{"compound": "InAlP2", "space_group": "P-4m2", "system": "Pd on Al's site", "method": "DD-RSH-CAM", "zero phonon line (electron capture at charge 0) [eV]": 1.55, "relaxation energy (electron capture at charge 0) [eV]": 0.18, "mean phonon energy (electron capture at charge 0) [meV]": 36, "classical barrier to nonradiative capture (electron capture at charge 0) [eV]": 2.59, "emission peak if radiative (electron capture at charge 0) [eV]": 1.37, "emission width at 300 K (electron capture at charge 0) [eV]": 0.24}
{"compound": "α-cristobalite SiO2(101) with 4.9 single silanols per nm²", "system": "band of the bend of OH bonded to Si (mixed with the Si-O stretch of OH bonded to Si; motion of the slab's own bonds; one mode per cell) at the reacting site before the step O-H* + Ru(EtCp)(dmpd) → O-Ru(dmpd)* + EtCpH (dmpd = 2,4-dimethylpentadienyl), 1.6 nm² cell", "method": "r2SCAN+rVV10", "remark": "not checked against measurements", "infrared intensity (per cell, field normal to the surface) [km/mol]": 2.2}
{"compound": "beta-gallium oxide", "space_group": "C2/m", "system": "Ca_Ga center, Ga site in a shell of 6 O, mean radius 2.00 Å, charge states 0 and -1 with net moments of 1 μB and 0 μB respectively", "method": "HISS", "mass-weighted displacement ΔQ between the charge states (0/-1) [amu^½ Å]": 2.99, "largest displacement of an atom between the charge states (0/-1) [Å]": 0.24}
{"compound": "amorphous In-Ga-Zn-O (In:Ga:Zn = 1:1:2)", "system": "Ga atom (bonded to 4 O at 1.80 to 1.89 Å) (the 3rd highest in coupling of 3 such), pristine structure from quench run 8", "method": "LAK on r2SCAN geometries", "remark": "such values missed their lab check; a learned potential made the glass", "quadrupole coupling C_Q of ⁷¹Ga [MHz]": -19.1}
{"compound": "SiMe3(NMe2) adsorbed on GaAs(100)-(2×2), ending in As-S pairs", "system": "molecular adsorption, coverage 0.78 nm⁻²", "method": "ωB97M-V//r2SCAN+rVV10", "remark": "not checked against measurements", "adsorption energy (negative if bound) [eV]": -0.74}
{"compound": "chlorine ingress at the Si/Ti-terminated (0001) face of Ti5Si3", "system": "2.1 Cl atoms/nm², from the lowest-energy site within 2.15 Å below the surface to the lowest-energy site at a depth of 2.15–4.3 Å", "method": "r2SCAN+rVV10 on rescaled rev-vdW-DF2 geometries", "remark": "not checked against measurements; the slab may have a lower magnetic state; run without spin, though it may be magnetic", "overall barrier (without zero-point energy) [eV]": 3.21}
{"compound": "gaseous WBr4", "system": "name: tungsten tetrabromide", "method": "G0W0@ωB97X-D3(BJ)//ωB97X-D3(BJ)", "remark": "not checked against measurements", "binding energy of occupied level 7 (counted from the highest, with levels of like energy grouped) [eV]": 12.8, "binding energy of occupied level 8 (counted from the highest, with levels of like energy grouped) [eV]": 13.7, "binding energy of occupied level 9 (counted from the highest, with levels of like energy grouped) [eV]": 24.3}
{"compound": "sinoite (disilicon dinitride oxide)", "system": "Ni_Si center, charge -1, spin 3/2, about C1 symmetry, nucleus: Si with 1 O at 1.63 Å and 3 N at 1.68 to 1.73 Å, 3.0 Å from the atom with the most spin", "method": "PBEsol on HSE06 geometries", "net spin on the atom (in its Voronoi cell) [electrons]": 0.011}
{"compound": "HZO", "space_group": "Pc", "system": "Ga_Hf-La_Zr, polar orthorhombic phase, Hf and Zr in alternate (001) planes, charge -1, spin 1/2, about C1 symmetry, nucleus: O with 2 Zr at 2.04 to 2.17 Å and 1 Hf at 2.13 Å, 2.58 Å from the atom with the most spin", "method": "hybrid DFT (HSE06)", "remark": "this charge is never the stable one", "principal ¹⁷O hyperfine value (smallest in size) [MHz]": -0.74, "principal ¹⁷O hyperfine value (middle in size) [MHz]": -0.92, "principal ¹⁷O hyperfine value (largest in size) [MHz]": -21.1, "core-polarization part of the isotropic ¹⁷O hyperfine coupling [MHz]": 5.61}
{"compound": "EtSH adsorbed on bare WC(0001), ending in W", "system": "molecular adsorption, coverage 1.14 nm⁻²", "method": "r2SCAN+rVV10", "remark": "at best metastable, as a reacted form is lower in r2SCAN+rVV10", "net Bader charge on the adsorbate [e]": -0.30, "work function change on adsorption [eV]": -1.42}
{"compound": "clean Mo(110)", "system": "surface Mo atom (bonded to 10 Mo, and to O of the adsorbate; 0.1 Å above the adsorbate-free surface's top heavy atom; one of 2 alike) beside intact adsorbed tBuOH, coverage 0.89 × 10¹⁴ cm⁻²", "method": "r2SCAN on r2SCAN+rVV10 geometries", "Bader charge of Mo (ground state) [e]": 0.10, "Bader charge of Mo (with the core hole, counting its charge) [e]": -0.32}
{"compound": "F-43m GaSb host with thallium incorporated at 3.12% of the gallium lattice positions (5.5×10²⁰ cm⁻³)", "system": "without spin-orbit coupling, r2SCAN+rVV10 cell size and shape kept as before doping, periodically spaced neutral dopants", "method": "LAK on r2SCAN geometries", "remark": "not checked against measurements", "band velocity relative to the undoped band's (corrected for the array's band folding, conduction band, at the level that one electron per dopant would reach)": 1, "spectral weight kept by the unfolded band (conduction band, at the level that one electron per dopant would reach) [%]": 98, "share of the band on Tl (conduction band, at the level that one electron per dopant would reach) [%]": 2.2, "share of the band on the replaced atom before doping (conduction band, at the level that one electron per dopant would reach) [%]": 1.5}